First-principles data

Crystal & Space group & Theory & Voigt–Reuss–Hill shear modulus [GPa] & Young's modulus (Voigt–Reuss–Hill average) [GPa] & Poisson's ratio (Voigt–Reuss–Hill average) & Polycrystalline longitudinal elastic wave velocity v$_{l}$ [km/s] & Polycrystalline shear wave velocity [km/s] & Debye temperature from elastic constants [K] \\
\hline
monoclinic Sc$_{2}$InAl$_{2}$N$_{5}$ & No. 12 & PET-OMAD-S (machine-learned potential) & 139.0 & 339.5 & 0.221 & 8.574 & 5.131 & 775.9 \\
monoclinic LiCuP$_{2}$ & No. 12 & DFT-PBEsol & 23.05 & 58.08 & 0.260 & 4.694 & 2.673 & 343.7 \\